First-principles data

With rev-vdW-DF2, we obtain for the acac-covered Al-terminated Ni₂Al₃(10-11) surface (1.21 nm² cell, acac: acetylacetonate) a work function (3.3 per nm²) of 2.73 eV and a mean Bader charge per adsorbate (3.3 per nm²) of -2.18 e. With rev-vdW-DF2, we obtain for an adlayer of acac on Al-terminated NiAl(100) (1.49 nm² cell, acac: acetylacetonate) a work function (2.7 per nm²) of 3.64 eV, a mean Bader charge per adsorbate (2.7 per nm²) of -2.31 e, a work function (3.3 per nm²) of 3.25 eV and a mean Bader charge per adsorbate (3.3 per nm²) of -2.08 e. With r2SCAN, we obtain for a freestanding nanowire (growth direction [110], diameter 0.78 nm) of cubic tantalum(III) nitride (TaN) (Fm-3m, cubic) (14 atoms per repeat, as Ta7N7) (remark: this method missed its lab check on elements' work functions; magnetic here, unlike the bulk, perhaps spuriously) a work function of 4.01 eV. Calculations on the Al(100) surface carrying 9.4 adsorbed nitrogen atoms per nm², with no termination before adsorption (1.27 nm² cell) with RPBE//r2SCAN+rVV10 (remark: a rebuilt layer, which a real surface needn't reach; r2SCAN+rVV10 missed its lab check on level shifts) yield a work function of 3.59 eV and a change in work function from the unmodified surface of -0.65 eV. Calculations on O* adlayer on Al/Cu-terminated θ-CuAl₂(101) (1.41 nm² cell) with rev-vdW-DF2 (remark: the surface itself rearranges; the thin slab's top layer has slid) yield a work function (12.8 per nm²) of 4.84 eV and a mean Bader charge per adsorbate (12.8 per nm²) of -1.66 e. Calculations on a free-standing (111) slab, 0.43 nm thick, of cubic rhodium aluminide (RhAl) (Pm-3m, cubic) (5 atomic layers, both faces Al-terminated) with r2SCAN (remark: this method missed its lab check on elements' work functions) yield a work function of 4.64 eV. With r2SCAN, we obtain for a freestanding nanowire (growth direction [001], diameter 0.61 nm) of orthorhombic palladium monosilicide (PdSi) (Pnma, orthorhombic) (12 atoms per repeat, as Pd6Si6) (remark: this method missed its lab check on elements' work functions) a work function of 4.84 eV. With RPBE//r2SCAN+rVV10, we obtain for initially bare CoSi2(111), ending in a Si-Co-Si trilayer, after adsorbing 3.6 Br per nm² (1.10 nm² cell) a work function of 4.60 eV and a change in work function from the unmodified surface of -0.45 eV. With r2SCAN+rVV10, we obtain for the Rh(111) surface carrying 4.0 adsorbed bromine atoms per nm², with no termination before adsorption (0.75 nm² cell) (remark: r2SCAN+rVV10's magnetism here may be an artefact; this method missed its lab check on level shifts) a work function of 4.84 eV and a change in work function from the unmodified surface of -0.40 eV. With r2SCAN, we obtain for a free-standing 1.58 nm diameter [110] nanowire of NbP (I41md) (58 atoms per repeat, as Nb29P29) (remark: this method missed its lab check on elements' work functions; partly reconstructed from the ideal cut; magnetic here, unlike the bulk, perhaps spuriously) a work function of 4.13 eV. With rev-vdW-DF2, we obtain for an adlayer of atomic O on Al/Cu-terminated η2-CuAl(001) (axes b < c < a) (1.23 nm² cell) (remark: lies above a mixture of thinner and denser layers in rev-vdW-DF2) a work function (2.4 per nm²) of 4.65 eV and a mean Bader charge per adsorbate (2.4 per nm²) of -1.61 e. Calculations on a free-standing (100) slab, 3.15 nm thick, of cubic OsAl (Pm-3m, cubic) (21 atomic layers, both faces Al-terminated) with PBEsol on rescaled r2SCAN geometries (remark: this method missed its lab check on elements' work functions) yield a work function of 3.13 eV. Calculations on the Mo(100) surface carrying 7.6 adsorbed bromine atoms per nm², with no termination before adsorption (0.79 nm² cell) with RPBE//r2SCAN+rVV10 (remark: r2SCAN+rVV10 missed its lab check on level shifts; r2SCAN+rVV10's magnetism here may be an artefact) yield a work function of 4.36 eV and a change in work function from the unmodified surface of 0.45 eV. With r2SCAN+rVV10, we obtain for the W(110) surface carrying 1.2 adsorbed sulfur atoms per nm², with no termination before adsorption (0.85 nm² cell) (remark: this method missed its lab check on level shifts) a work function of 4.92 eV and a change in work function from the unmodified surface of -0.01 eV. Calculations on a free-standing 0.48 nm diameter [110] nanowire of Ta2Si (I4/mcm) (10 atoms per repeat, as Ta6Si4) with RPBE on rescaled r2SCAN geometries (remark: this method missed its lab check on elements' work functions) yield a work function of 3.73 eV. Calculations on initially bare Pd(111), after adsorbing 3.8 F per nm² (0.79 nm² cell) with RPBE//r2SCAN+rVV10 (remark: its electronic state is in doubt; r2SCAN+rVV10 missed its lab check on level shifts; r2SCAN+rVV10's magnetism here may be an artefact) yield a work function of 5.90 eV and a change in work function from the unmodified surface of 0.88 eV. Calculations on a free-standing (111) slab, 0.39 nm thick, of cubic tantalum(IV) carbide (TaC) (Fm-3m, cubic) (3 atomic layers, both faces Ta-terminated) with PBEsol on rescaled r2SCAN geometries (remark: this method missed its lab check on elements' work functions) yield a work function of 4.85 eV.